DFT results

tetragonal europium hydride bromide in P4/nmm, #129; r2SCAN; occupation n_4p per Br atom 5.3; Br 4p-band center vs. VBM (occupied states) -5.14 eV
trigonal SrTaAsO6 in P312, #149; r2SCAN; occupation n_5d per Ta atom 2.3; Ta 5d-band center vs. VBM (occupied states) -3.22 eV; occupation n_4s per As atom 0.6; As 4s-band center vs. VBM (occupied states) -8.50 eV; occupation n_4p per As atom 1.1; As 4p-band center vs. VBM (occupied states) -4.95 eV
tetragonal C12H36Br2P4Tc in I-42m, #121; r2SCAN+rVV10; occupation n_4d per Tc atom 6.2; Tc 4d-band center vs. VBM (occupied states) -1.96 eV; occupation n_2p per C atom 3.6; occupation n_3p per P atom 2.9; occupation n_1s per H atom 0.6; H 1s-band center vs. VBM (occupied states) -6.57 eV
orthorhombic TaNiRuPd in Pmmm, #47; r2SCAN; occupation n_5d per Ta atom 3.8; mean energy of the filled tantalum 5d states measured from the Fermi level -3.32 eV; occupation n_3d per Ni atom 8.8; mean energy of the filled nickel 3d states measured from the Fermi level -2.01 eV; occupation n_4d per Ru atom 7.4; mean energy of the filled ruthenium 4d states measured from the Fermi level -2.64 eV
Hg3ZrSe2F6 in P-3m1; r2SCAN; occupation n_2p per F atom 5.6; F 2p-band center vs. VBM (occupied states) -2.39 eV
monoclinic LiAc2RuO6 in C2/m, #12; r2SCAN; occupation n_2p per O atom 4.8; O 2p-band center vs. VBM (occupied states) -2.62 eV
Y5Ge3 in I4/mcm; r2SCAN; occupation n_4d per Y atom 2.0; mean energy of the filled yttrium 4d states measured from the Fermi level -1.88 eV; occupation n_4s per Ge atom 1.4; mean energy of the filled germanium 4s states measured from the Fermi level -8.46 eV; occupation n_4p per Ge atom 3.2; mean energy of the filled germanium 4p states measured from the Fermi level -2.30 eV
cubic NaCeOsH6 in F-43m, #216; r2SCAN; occupation n_5d per Ce atom 1.8; Ce 5d-band center vs. VBM (occupied states) -3.94 eV; occupation n_4f per Ce atom 1.2; Ce 4f-band center vs. VBM (occupied states) -0.29 eV; occupation n_5d per Os atom 7.2; Os 5d-band center vs. VBM (occupied states) -2.72 eV
LaMg2Ge2 in I4/mmm; r2SCAN; occupation n_5d per La atom 2.3; mean energy of the filled lanthanum 5d states measured from the Fermi level -2.12 eV; occupation n_4f per La atom 0.2; mean energy of the filled lanthanum 4f states measured from the Fermi level -1.37 eV; occupation n_4s per Ge atom 1.5; mean energy of the filled germanium 4s states measured from the Fermi level -8.62 eV
triclinic Li5Cu(PO4)(P2O7) in P-1, #2; r2SCAN+U; occupation n_3d per Cu atom 9.2; Cu 3d-band center vs. VBM (occupied states) -3.46 eV; occupation n_3p per P atom 1.1; P 3p-band center vs. VBM (occupied states) -5.25 eV; occupation n_2p per O atom 5.1; O 2p-band center vs. VBM (occupied states) -2.99 eV
triclinic C3H12N12O2 in P-1, #2; r2SCAN+rVV10; occupation n_2p per C atom 2.3; C 2p-band center vs. VBM (occupied states) -5.74 eV; occupation n_1s per H atom 0.5; H 1s-band center vs. VBM (occupied states) -6.43 eV; occupation n_2p per O atom 4.5; O 2p-band center vs. VBM (occupied states) -3.06 eV
TlOsO4 in I41/a; r2SCAN; occupation n_6s per Tl atom 1.9; mean energy of the filled thallium 6s states measured from the Fermi level -4.28 eV; occupation n_6p per Tl atom 0.5; mean energy of the filled thallium 6p states measured from the Fermi level -5.87 eV; occupation n_5d per Os atom 4.9; mean energy of the filled osmium 5d states measured from the Fermi level -7.55 eV
monoclinic CoRuAs6 in C2/m, #12; r2SCAN; occupation n_3d per Co atom 7.9; mean energy of the filled cobalt 3d states measured from the Fermi level -1.50 eV; occupation n_4d per Ru atom 7.5; mean energy of the filled ruthenium 4d states measured from the Fermi level -1.91 eV; occupation n_4s per As atom 1.7; mean energy of the filled arsenic 4s states measured from the Fermi level -10.62 eV
monoclinic C12H18N2O4 in P2_1, #4; r2SCAN+rVV10; occupation n_2p per C atom 2.7; C 2p-band center vs. VBM (occupied states) -4.84 eV; occupation n_1s per H atom 0.7; H 1s-band center vs. VBM (occupied states) -4.98 eV; occupation n_2p per O atom 4.5; O 2p-band center vs. VBM (occupied states) -3.26 eV
rhombohedral Eu2BN2Br in R-3m, #166; r2SCAN; occupation n_2p per N atom 4.1; N 2p-band center vs. VBM (occupied states) -4.79 eV; occupation n_4p per Br atom 5.3; Br 4p-band center vs. VBM (occupied states) -5.98 eV
CuAs2O6 in C2/c; r2SCAN+U; occupation n_2p per O atom 5.0; O 2p-band center vs. VBM (occupied states) -3.24 eV
monoclinic Sb2SeSI2 in Pm, #6; r2SCAN+rVV10; occupation n_5s per Sb atom 1.9; Sb 5s-band center vs. VBM (occupied states) -8.28 eV; occupation n_5p per Sb atom 2.4; occupation n_4p per Se atom 4.3; Se 4p-band center vs. VBM (occupied states) -2.62 eV; occupation n_3p per S atom 4.5
RhZr2Te4 in C2/m; r2SCAN+rVV10; occupation n_4d per Rh atom 8.4; mean energy of the filled rhodium 4d states measured from the Fermi level -2.65 eV; occupation n_4d per Zr atom 3.1; mean energy of the filled zirconium 4d states measured from the Fermi level -2.74 eV; occupation n_5s per Te atom 1.7; mean energy of the filled tellurium 5s states measured from the Fermi level -11.96 eV
tetragonal YNiRu2C in P4/mmm, #123; r2SCAN; occupation n_4d per Y atom 2.1; mean energy of the filled yttrium 4d states measured from the Fermi level -2.71 eV; occupation n_3d per Ni atom 8.7; mean energy of the filled nickel 3d states measured from the Fermi level -2.30 eV; occupation n_4d per Ru atom 7.2; mean energy of the filled ruthenium 4d states measured from the Fermi level -2.43 eV
monoclinic La2Pd2Ga in C2/m, #12; r2SCAN; occupation n_4s per Ga atom 1.2; mean energy of the filled gallium 4s states measured from the Fermi level -6.38 eV; occupation n_4p per Ga atom 2.0; mean energy of the filled gallium 4p states measured from the Fermi level -2.39 eV
HfZrCoSi2 in C2/m; r2SCAN; occupation n_5d per Hf atom 3.2; mean energy of the filled hafnium 5d states measured from the Fermi level -2.94 eV; occupation n_4d per Zr atom 3.2; mean energy of the filled zirconium 4d states measured from the Fermi level -2.09 eV; occupation n_3d per Co atom 7.9; mean energy of the filled cobalt 3d states measured from the Fermi level -2.30 eV
tetragonal Ti3Au4Sn4 in I-42m, #121; r2SCAN; occupation n_3d per Ti atom 2.8; Ti 3d-band center vs. VBM (occupied states) -1.73 eV; occupation n_5d per Au atom 9.5; Au 5d-band center vs. VBM (occupied states) -5.60 eV; occupation n_5s per Sn atom 1.5; Sn 5s-band center vs. VBM (occupied states) -7.51 eV
orthorhombic LaMn2C3 in Cmcm, #63; r2SCAN; occupation n_5d per La atom 1.8; mean energy of the filled lanthanum 5d states measured from the Fermi level -3.35 eV; occupation n_4f per La atom 0.2; mean energy of the filled lanthanum 4f states measured from the Fermi level -2.24 eV; occupation n_3d per Mn atom 5.7; mean energy of the filled manganese 3d states measured from the Fermi level -2.80 eV
tetragonal Y3Co2Al5 in P4/mbm, #127; r2SCAN; occupation n_4d per Y atom 2.2; mean energy of the filled yttrium 4d states measured from the Fermi level -2.15 eV; occupation n_3d per Co atom 8.0; mean energy of the filled cobalt 3d states measured from the Fermi level -1.50 eV; occupation n_3p per Al atom 2.3; mean energy of the filled aluminum 3p states measured from the Fermi level -2.74 eV
orthorhombic Nd2Rh3Ge5 in Ibam, #72; r2SCAN; occupation n_5d per Nd atom 2.2; mean energy of the filled neodymium 5d states measured from the Fermi level -2.67 eV; occupation n_4d per Rh atom 8.4; mean energy of the filled rhodium 4d states measured from the Fermi level -2.89 eV; occupation n_4s per Ge atom 1.4; mean energy of the filled germanium 4s states measured from the Fermi level -9.03 eV
MgFe3Rh4 in Pmmm; r2SCAN; occupation n_3d per Fe atom 6.4; mean energy of the filled iron 3d states measured from the Fermi level -4.07 eV; occupation n_4d per Rh atom 8.5; mean energy of the filled rhodium 4d states measured from the Fermi level -2.97 eV
rhombohedral IrPd2Sn4 in R-3m, #166; r2SCAN; occupation n_5p per Sn atom 2.5; mean energy of the filled tin 5p states measured from the Fermi level -3.51 eV
monoclinic La2Ir2Sn in C2/c, #15; r2SCAN; occupation n_5d per La atom 2.1; mean energy of the filled lanthanum 5d states measured from the Fermi level -2.71 eV; occupation n_4f per La atom 0.2; mean energy of the filled lanthanum 4f states measured from the Fermi level -2.04 eV; occupation n_5d per Ir atom 8.0; mean energy of the filled iridium 5d states measured from the Fermi level -2.66 eV
hexagonal La2Mg6Ge3 in P-62m, #189; r2SCAN; occupation n_5d per La atom 2.4; mean energy of the filled lanthanum 5d states measured from the Fermi level -2.04 eV; occupation n_4f per La atom 0.2; mean energy of the filled lanthanum 4f states measured from the Fermi level -1.41 eV; occupation n_4s per Ge atom 1.6; mean energy of the filled germanium 4s states measured from the Fermi level -8.64 eV
monoclinic Ca2RhTiO6 in P2_1/c, #14; r2SCAN; occupation n_4d per Rh atom 6.9; mean energy of the filled rhodium 4d states measured from the Fermi level -3.54 eV; occupation n_3d per Ti atom 2.0; mean energy of the filled titanium 3d states measured from the Fermi level -4.22 eV; occupation n_2p per O atom 5.0; mean energy of the filled oxygen 2p states measured from the Fermi level -3.41 eV
tetragonal Y4Bi2N in I4/mmm, #139; r2SCAN+rVV10; occupation n_4d per Y atom 2.0; mean energy of the filled yttrium 4d states measured from the Fermi level -2.61 eV; occupation n_6s per Bi atom 1.6; mean energy of the filled bismuth 6s states measured from the Fermi level -11.74 eV; occupation n_6p per Bi atom 3.8; mean energy of the filled bismuth 6p states measured from the Fermi level -3.32 eV
BaPt2GaSi in P4/nmm; r2SCAN; occupation n_4p per Ga atom 2.1; mean energy of the filled gallium 4p states measured from the Fermi level -3.45 eV; occupation n_3p per Si atom 3.0; mean energy of the filled silicon 3p states measured from the Fermi level -3.87 eV